First-principles data

According to HSE06 ΔSCF on r2SCAN+rVV10 geometries, a Hf atom (bonded to O and 11 C, and to O of the surface) of intact adsorbed Hf(MeCp)2Me(OMe) on hydroxylated monoclinic HfO2 (-111) facet with 2.3 terminal OH and 2.3 μ-OH groups per nm² (coverage 0.76 per nm²) (remark: its lab check passed, but had no case like this; its calibration, in a metal, may not carry over; less sure for a transition metal in a compound) has an E_B(Hf 4f7/2) (adsorbate-free surface E_vac = 0, calibrated to one experimental line) of 20.97 eV.